Calculated properties

AuGaZr6 (space group Pm-3), Zn-for-Ga substitution (Zn_Ga), substitution level 1/4 / r²SCAN / DOS within ~0.4 eV of EF 0.876 states/eV per atom